Simulation summary

- PtS2 in P-3m1, on the lattice of NiS2: LDA (remark: doubtful: it relaxed to a cell whose proportions differ from the given one's by over 8%) electronic DOS in a window of about ±0.2 eV centered on the Fermi energy 0.152 states/eV per atom, mean Fermi velocity ⟨vF⟩ 6.561 10⁵ m/s
- Ca8Co in Fm-3m, +1.5% uniaxial strain along [110], other dimensions held: LDA (remark: doubtful) electronic DOS in a window of about ±0.2 eV centered on the Fermi energy 0.816 states/eV per atom
- NpSb2 in P4/nmm: r2SCAN (remark: not the ground state) electronic DOS in a window of about ±0.2 eV centered on the Fermi energy 0.724 states/eV per atom, DOS spin polarization near EF 22.78 %, max. atomic spin moment ms 3.470 μB [lab value: NpSb2 (LaSb2 type, Cmce): ordered moment = 1.9 μB (for Np)]
- InGa2Se4 in P-42m, +2.4% biaxial strain in the (100) plane: r2SCAN electronic DOS in a window of about ±0.2 eV centered on the Fermi energy 0.319 states/eV per atom